Calculations on La2O7Zr2 pyrochlore with DFT-r2SCAN (remark: doubtful) yield a mh* (harmonic average over directions) of 0.829 m_0.
Calculations on CdSSeZn in Pmm2 (+0.8% uniaxial strain along [001]) with Stillinger-Weber (force field) yield a lowest zone-centre optic mode frequency (negative when imaginary) of 126.0 1/cm.